solid Zn(tmeda)(C3H9SeSi)2 (C3H9SeSi has SMILES C[Si](C)(C)[Se-]), molecular crystal, space group P21/c, 4 formula units per primitive cell, an ordered model of a disordered crystal
functional: rev-vdW-DF2
calculated density: 1.478 g/cm3
lattice parameter along the unique axis: 14.233 Å